{"formula": "OH-terminated α-cristobalite SiO2(101) with 4.9 single Si-OH groups per nm²", "case": "band of the O-H stretch of OH bonded to Si (one mode per cell) at the reacting site after the step O-HfI3* + H2S → O-HfI2(SH)* + HI (earlier: HfI4 binds at O-H and loses I as HI), simulation cell of 1.6 nm²", "xc": "rev-vdW-DF2", "remark": "the product may have lower forms", "mean length of the stretching bonds [Å]": 0.973}